amorphous Si2N2O terminated with 1.7 NH2, 3.4 OH and 3.4 NH per nm², I atom (bonded to Hf) of intact adsorbed HfI4, adsorbed at an areal density of 0.85/nm²; r²SCAN+rVV10 (remark: one small patch, and a learned potential made the glass; the surface is metastable, as it has a lower form; a bond of the surface opens); I–Hf bond length 2.75 Å; z coordinate relative to the highest non-hydrogen atom of the slab without adsorbate 4.3 Å